Crystal; System; Method; Remark; Result
amorphous SiO2 surface with 4.1 OH groups per nm²; "band of the Si-O stretch of OH bonded to Si (mixed with the bend of OH bonded to Si; motion of the slab's own bonds; the higher in wavenumber of 2 such; one mode per cell) at the reacting site before the step O-H* + O-Hf(NEtMe)3* → (O)2Hf(NEtMe)2* + HNEtMe (earlier: Hf(NEtMe)4 binds at O-H and loses NEtMe as HNEtMe), 1.5 nm² cell"; PBEsol; "not checked against measurements; one small patch, and a learned potential made the glass; rough, from few k-points"; in-plane IR intensity per cell (x + y) 380 km/mol
elemental silicon (Si); Cr-Zn pair (Cr(i)–Zn(Si)), net spin 3 μB at charge +1 and 4 μB at charge 0; DD-r²SCAN; -; "total mass-weighted distortion ΔQ (+1/0) 1.26 amu^½ Å; maximum atomic displacement between charge states +1 and 0 0.08 angstrom"
reconstructed bare m-HfO2 (001), with O swapped for 2 F at 0.9 nm⁻²; recoil ejection of Hf from the surface, kick along the outward normal to the Hf atom, which has 5 Hf-O and 1 Hf-F bonds to the surface and lies 1.20 Å below the highest atom, 1.06 nm² cell at 0 K, one trajectory after a recoil of 18.36 eV, the departing fragment being the kicked atoms with any ligands that hung on them, less any that have broken away; r²SCAN molecular dynamics; -; "backward pull on the departing fragment at 115.26 fs 3.93 eV/Å; backward pull on the departing fragment at 145.26 fs 0.98 eV/Å; backward pull on the departing fragment at 180.13 fs 1.51 eV/Å; backward pull on the departing fragment at 219.9 fs 1.12 eV/Å"
amorphous Al2O3 with 7.2 OH per nm²; "Ru atom (in a molecule with no bond to the surface; bonded to 10 C) of intact adsorbed RuCp2, coverage 0.90 per nm²"; r²SCAN ΔSCF on r²SCAN+rVV10 geometries; "not checked against measurements; one small patch, and a learned potential made the glass; the surface is metastable, as it has a lower form; less sure for a transition metal in a compound"; "core-level Ru 3d5/2 binding-energy shift (relative to Ru bonded to 10 C in gaseous RuCp2) -0.52 eV; initial-state part of the Ru 3d5/2 shift (relative to Ru bonded to 10 C in gaseous RuCp2) 0.21 eV; final-state (screening) part of the Ru 3d5/2 shift (relative to Ru bonded to 10 C in gaseous RuCp2) -0.73 eV"